compound; symmetry; method; result
C18H14N4O2; P-1; r²SCAN+rVV10; "energy above hull 193 meV/atom; cohesive energy 5.28 eV/atom; density 1.53 g/cm³"
Ca8Mg2Zn; C2/m; r²SCAN; "field gradient Vzz (Mg) -0.48 ×10²¹ V/m²; field gradient's asymmetry (Mg) 0.69; quadrupole coupling size (Mg) 2.30 MHz; highest NQR line (Mg) 0.641 MHz; field gradient Vzz (Zn) 3.26 ×10²¹ V/m²; field gradient's asymmetry (Zn) 0.73"
Ba2Zn3Al4Sn; P-4m2; r²SCAN; bulk modulus 52 GPa
Mg6IrBi2; Immm; r²SCAN+rVV10; states at Fermi level with spin-orbit coupling 0.25 per eV per atom